Computed values

## low-density amorphous InGaZnO₄ (4.75 g/cm³), O atom (of a hydroxyl; neighbours Ga at 1.82 Å (which has 4 O), In at 2.24 Å (6 O); H at 1.006 Å; 1.01 Å from the defect) at interstitial H (charge -1; as a hydroxyl; nearest metals Ga at 2.4 Å, In at 2.5 Å, In at 2.6 Å, In at 2.8 Å and Ga at 3.0 Å)
r2SCAN ΔSCF results
remark: a learned potential made the glass; it may ionize in a larger cell; metals trap two of the electrons, and in HSE06 such forms are almost never as stable as charge +1; without the cell's charged background, about 0.2 eV higher per unit of positive charge
core-electron binding energy shift ΔCEBE of O 1s from the O mean in the defect-free film: 0.81 eV